Calculations on Ti on Si's site next to a vacancy of C in 4H-SiC in P63mc (4H polytype, charge +1, spin 1/2, on the hexagonal site of C and the quasi-cubic site of Si, about Cs symmetry, nucleus: Si with 3 C at 1.85 to 1.88 Å, 3.0 Å from the atom with the most spin, mean of 2 alike) with DD-PBE0 on HSE06 geometries (remark: the isotropic part lacks core polarization) yield a Fermi-contact hyperfine coupling a for silicon-29 of -20.9 MHz and a ²⁹Si anisotropic hyperfine parameter b (with A∥ = a + 2b) of -6.31 MHz. Calculations on Ag on Si's site in alpha-quartz SiO2 in P3221 (charge -2, spin 1/2, about C2 symmetry, nucleus: Si with 4 O at 1.56 to 1.65 Å, 3.16 Å from the atom with the most spin, mean of 2 alike) with DD-PBE0 on HSE06 geometries (remark: the isotropic part lacks core polarization) yield a Fermi-contact hyperfine coupling a for silicon-29 of 3.23 MHz and a ²⁹Si anisotropic hyperfine parameter b (with A∥ = a + 2b) of -0.96 MHz. Calculations on interstitial Ca in diamond cubic Si in Fd-3m (charge +1, spin 1/2, about C3v symmetry, nucleus: Si with 4 Si at 2.36 Å, 7.07 Å from the atom with the most spin, mean of 3 alike) with PBEsol on HSE06 geometries (remark: probably depends on the cell's size; the isotropic part lacks core polarization) yield a Fermi-contact hyperfine coupling a for silicon-29 of -17.6 MHz and a ²⁹Si anisotropic hyperfine parameter b (with A∥ = a + 2b) of -0.09 MHz. With DD-PBE0 on HSE06 geometries, we obtain for the complex formed by C at the N position and an O interstitial defect in β-silicon nitride in P6<sub>3</sub>/m (charge +2, spin 1/2, on the N site with 3 Si at a mean 1.73 Å, about C1 symmetry, nucleus: Si with 4 N at 1.71 to 1.94 Å, 2.79 Å from the atom with the most spin) (remark: the isotropic part lacks core polarization) a Fermi-contact hyperfine coupling a for silicon-29 of -56.9 MHz and a ²⁹Si anisotropic hyperfine parameter b (with A∥ = a + 2b) of -4.58 MHz.